DFT results

Q: What does r2SCAN shifted to the HSE06 gap give for Ba<sub>10</sub>YBi<sub>9</sub>O<sub>30</sub> in P-1, triclinic?
A: The real part of the refractive index at 589 nm with the electric field 42° off the b axis is 2.37, the RI at 589 nm (32° from the c axis) is 2.38 and the real part of the refractive index at 589 nm with the electric field 14° off the a axis is 2.82.

Task: estimate the r²SCAN result for YAg<sub>6</sub>Ge<sub>2</sub> in P4/mmm, tetragonal.
Answer: spectral width of the indefinite-permittivity range 0.00 eV and average interband ε₂ between 800 and 2500 nm 42

Task: estimate the r²SCAN result for HfMo<sub>2</sub>Mn<sub>9</sub> in Cm, monoclinic.
Answer: volume scaling exponent of the magnetic moment 2.04 and bulk modulus 87.0 GPa

Task: estimate the r²SCAN result for CoPt<sub>4</sub>Be in P4/mmm, tetragonal.
Answer: atomic volume 13.3 Å³/atom